Computed values

Crystal; Symmetry; System; Functional; Remark; Result
NbAl3; I4/mmm; D022 structure, in tension along [100], other stresses relaxed; r²SCAN; -; "lateral strain ε_lat normal to the plane containing the load axis and [010] at 1% longitudinal tensile strain -0.1 %; lateral strain ε_lat normal to the plane containing the load axis and [010] at 2.5% longitudinal tensile strain -0.2 %; lateral strain ε_lat normal to the plane containing the load axis and [010] at 5% longitudinal tensile strain -0.4 %; lateral strain ε_lat normal to the plane containing the load axis and [010] at 7.5% longitudinal tensile strain -0.5 %; lateral strain ε_lat normal to the plane containing the load axis and [010] at 10% longitudinal tensile strain -0.5 %; lateral strain ε_lat normal to the plane containing the load axis and [010] at 12.5% longitudinal tensile strain -0.4 %"
NbN; #225; [111] tensile test under a steady hydrostatic tensile preload of 2 GPa, otherwise free to deform, stress and strain zeroed after preloading; r²SCAN; in r2SCAN the structure is unstable, or nearly so, even before it's strained; "lateral strain in the [1-10] direction at 30% elongation -7.7 %; lateral strain in the [1-10] direction at 32.5% elongation -8.0 %; lateral strain in the [1-10] direction at 35% elongation -8.2 %; lateral strain in the [1-10] direction at 37.5% elongation -8.3 %; lateral strain in the [1-10] direction at 40% elongation -8.4 %; lateral strain in the [1-10] direction at 42.5% elongation -8.4 %"
AlNi; #221; tensile axis ∥ [210], all other σij = 0; r²SCAN; -; "lateral strain in the [001] direction at 15% elongation -6.5 %; lateral strain in the [001] direction at 17.5% elongation -7.3 %; lateral strain in the [001] direction at 20% elongation -8.1 %; lateral strain in the [001] direction at 22.5% elongation -8.7 %; lateral strain in the [001] direction at 25% elongation -9.2 %; lateral strain in the [001] direction at 27.5% elongation -9.5 %"
Cu; #225; ordered alloy with Te on 1 of 16 Cu sites, Cu15Te (neutral, Im-3m), loaded in tension along [110] with the transverse and shear stresses relaxed; r²SCAN; -; "lateral strain ε_lat normal to the plane containing the load axis and [001] at 1% longitudinal tensile strain 0.2 %; lateral strain ε_lat normal to the plane containing the load axis and [001] at 2.5% longitudinal tensile strain 0.4 %; lateral strain ε_lat normal to the plane containing the load axis and [001] at 5% longitudinal tensile strain 1.0 %; lateral strain ε_lat normal to the plane containing the load axis and [001] at 6.2% longitudinal tensile strain 1.4 %; lateral strain ε_lat normal to the plane containing the load axis and [001] at 7.5% longitudinal tensile strain 1.7 %; lateral strain ε_lat normal to the plane containing the load axis and [001] at 8.8% longitudinal tensile strain 2.1 %"
CdS; P63mc; wurtzite structure, in tension along [10-10], other stresses relaxed; r²SCAN; -; "lateral strain in the [-12-10] direction at 1% elongation -0.5 %; lateral strain in the [-12-10] direction at 2.5% elongation -1.2 %; lateral strain in the [-12-10] direction at 5% elongation -2.2 %; lateral strain in the [-12-10] direction at 7.5% elongation -3.1 %; lateral strain in the [-12-10] direction at 10% elongation -3.9 %; lateral strain in the [-12-10] direction at 12.5% elongation -4.5 %"
Ru; #194; ordered alloy with W on 1 of 16 Ru sites, neutral Ru15W supercell, space group P-6m2, uniaxial tension along [0001], all other stress components relaxed; r²SCAN; -; "lateral strain ε_lat normal to the plane containing the load axis and [2-1-10] at 14.1% longitudinal tensile strain -2.6 %; lateral strain ε_lat normal to the plane containing the load axis and [2-1-10] at 14.4% longitudinal tensile strain -2.6 %; lateral strain ε_lat normal to the plane containing the load axis and [2-1-10] at 15% longitudinal tensile strain -2.8 %"
BN; #186; wurtzite phase, under uniaxial tensile stress in the [2-1-10] direction; r²SCAN; -; lateral strain ε_lat normal to the plane containing the load axis and [0001] at 15% longitudinal tensile strain -1.8 %
BAs; #216; under uniaxial compression along [111], all other stress components relaxed; r²SCAN; -; "ε_trans (⊥ load, ⊥ [1-10]) at ε_axial = −0.8% 0.1 %; ε_trans (⊥ load, ⊥ [1-10]) at ε_axial = −2% 0.2 %; ε_trans (⊥ load, ⊥ [1-10]) at ε_axial = −4% 0.4 %; ε_trans (⊥ load, ⊥ [1-10]) at ε_axial = −6% 0.7 %; ε_trans (⊥ load, ⊥ [1-10]) at ε_axial = −8% 1.0 %; ε_trans (⊥ load, ⊥ [1-10]) at ε_axial = −10% 1.4 %"
W; #229; ordered alloy with S on 1 of 16 W sites, neutral W15S supercell, space group P4mm, uniaxial tension along [100], all other stress components relaxed; r²SCAN; the cell distorts with no load, and only one orientation of that was followed; "lateral strain ε_lat normal to the plane containing the load axis and [010] at 1% longitudinal tensile strain -0.3 %; lateral strain ε_lat normal to the plane containing the load axis and [010] at 2.5% longitudinal tensile strain -0.7 %; lateral strain ε_lat normal to the plane containing the load axis and [010] at 5% longitudinal tensile strain -1.3 %; lateral strain ε_lat normal to the plane containing the load axis and [010] at 7.5% longitudinal tensile strain -1.9 %; lateral strain ε_lat normal to the plane containing the load axis and [010] at 8.8% longitudinal tensile strain -2.3 %; lateral strain ε_lat normal to the plane containing the load axis and [010] at 10% longitudinal tensile strain -2.6 %"
Mo3Si; #223; Cr3Si structure, under uniaxial tensile stress along [111]; r²SCAN; -; "lateral strain ε_lat normal to the plane containing the load axis and [1-10] at 1% longitudinal tensile strain -0.3 %; lateral strain ε_lat normal to the plane containing the load axis and [1-10] at 2.5% longitudinal tensile strain -0.7 %; lateral strain ε_lat normal to the plane containing the load axis and [1-10] at 5% longitudinal tensile strain -1.4 %; lateral strain ε_lat normal to the plane containing the load axis and [1-10] at 7.5% longitudinal tensile strain -2.1 %; lateral strain ε_lat normal to the plane containing the load axis and [1-10] at 10% longitudinal tensile strain -2.7 %; lateral strain ε_lat normal to the plane containing the load axis and [1-10] at 12.5% longitudinal tensile strain -3.3 %"
Be; #194; tensile axis ∥ [0001], all other σij = 0; r²SCAN; -; "lateral strain in the [2-1-10] direction at 1% elongation 0.0 %; lateral strain in the [2-1-10] direction at 2.5% elongation 0.0 %; lateral strain in the [2-1-10] direction at 5% elongation 0.0 %; lateral strain in the [2-1-10] direction at 7.5% elongation -0.3 %; lateral strain in the [2-1-10] direction at 10% elongation -0.5 %; lateral strain in the [2-1-10] direction at 12.5% elongation -0.9 %"
WC; #187; WC-type, [0001] tension under a constant hydrostatic pressure of 8 GPa, other stress components relaxed, stress and strain relative to the hydrostatic state; r²SCAN; -; "lateral strain in the [2-1-10] direction at 1% elongation -0.2 %; lateral strain in the [2-1-10] direction at 2.5% elongation -0.5 %; lateral strain in the [2-1-10] direction at 5% elongation -0.8 %; lateral strain in the [2-1-10] direction at 7.5% elongation -1.2 %; lateral strain in the [2-1-10] direction at 10% elongation -1.6 %; lateral strain in the [2-1-10] direction at 12.5% elongation -1.9 %"